{"compound": "KHgBr3", "space_group": "R-3c", "method": "PBE", "volume [Å³ per atom]": 34.0}
{"compound": "TiWCo3Al3", "space_group": "No. 115", "method": "PET-OMat-S (machine-learned potential)", "elastic constant C44 [GPa]": 83.48, "Poisson's ratio (Hill average)": 0.360}
{"compound": "Mn6Zn2CSe", "space_group": "P4/mmm", "method": "PBEsol", "density of states within about 0.2 eV of the Fermi level [states/eV per atom]": 0.852, "spin polarisation near the Fermi level [%]": -40.05, "largest spin moment on one atom [μB]": 2.967}
{"compound": "TaWS3Te", "space_group": "No. 156", "method": "WC", "calculated band gap [eV]": 0.00}
{"compound": "TaSbSe5", "space_group": "Pm", "system": "at 12 GPa", "method": "HSE06", "calculated band gap [eV]": 0.00}
{"compound": "SnSe2", "system": "sheet, +1.5% biaxial strain in its plane", "method": "PBEsol", "remark": "without LO-TO splitting", "highest zone-center phonon frequency [cm⁻¹]": 252}
{"compound": "Mg5Co9As7", "space_group": "No. 174", "method": "PBE", "density of states within about 0.4 eV of the Fermi level [states/eV per atom]": 0.729}
{"compound": "MgGeN2", "space_group": "No. 156", "system": "+0.8% strain applied along the [0001] axis", "method": "PBE+D3", "volume [Å³ per atom]": 12.1}
{"compound": "Hf2ZrTiO8", "space_group": "Cm", "system": "+3% uniaxial strain along [001]", "method": "PBE", "calculated band gap [eV]": 2.78}
{"compound": "L12 Ag3Mg", "method": "r2SCAN", "remark": "doubtful", "mean Fermi velocity [10⁵ m/s]": 12.79}
{"compound": "Ba2TiO4", "space_group": "No. 139", "system": "keeping the Sr2TiO4 lattice", "method": "PBEsol", "lowest optical phonon at the zone centre (negative if imaginary) [cm⁻¹]": 123.8, "mean electronic relative permittivity": 5.443}
{"compound": "cubic perovskite RbPbCl3", "space_group": "No. 221", "system": "at a pressure of 2 GPa", "method": "HSE06@PBE", "calculated band gap [eV]": 2.24}